Simulation summary

DFT-r2SCAN run on kagome Fe3Sn2, hydrogen in an interstitial position finished: change of the cell's net moment with one H atom added = -0.40 μB, net moment lost on adding one H atom = 0.40 μB
DFT-r2SCAN run on Ba4 K4 Pt15 [R3m, #160], hydrogen in an interstitial position finished: change of the cell's net moment with one H atom added = 0.00 μB
DFT-r2SCAN run on half-Heusler LiGaSn [F-43m, #216], hydrogen in an interstitial position finished: change of the cell's net moment with one H atom added = 0.00 μB
DFT-r2SCAN run on half-Heusler TiCoSn, hydrogen in an interstitial position finished: change of the cell's net moment with one H atom added = 0.76 μB
DFT-r2SCAN run on B4 V1 W2 [Immm, #71], hydrogen in an interstitial position finished: change of the cell's net moment with one H atom added = 0.00 μB
DFT-r2SCAN run on Be3BN3 [R3m], interstitial H finished: change of the cell's net moment with one H atom added = 1 μB
DFT-r2SCAN run on Fe4 Hf3 Nb1 Sn4 [P-43m, #215], hydrogen in an interstitial position finished: change of the cell's net moment with one H atom added = -0.97 μB, net moment lost on adding one H atom = 0.97 μB
SCAN run on Al1 O3 Y1 [Pnma, #62], hydrogen in an interstitial position finished: change of the cell's net moment with one H atom added = 1 μB
DFT-r2SCAN run on Co2 Lu1 P2 [I4/mmm, #139], hydrogen in an interstitial position finished: change of the cell's net moment with one H atom added = 0.07 μB
DFT-r2SCAN run on Bi1 La3 Pt8 [R3m, #160], hydrogen in an interstitial position finished: change of the cell's net moment with one H atom added = 0.00 μB
DFT-r2SCAN run on NiBe [Pm-3m], interstitial H finished: change of the cell's net moment with one H atom added = 0.00 μB
DFT-r2SCAN run on B4 Ir1 W4 [C2/m, #12], hydrogen in an interstitial position finished: change of the cell's net moment with one H atom added = 0.00 μB